Calculated properties

rev-vdW-DF2 run on atomic Rh adsorbed on Al/Rh-terminated RhAl(110) precovered with 3.0 Cl per nm², 1.01 nm² cell finished: shortest bond from adsorbate Rh to surface Al = 2.32 Å, shortest bond from adsorbate Rh to surface Rh = 2.72 Å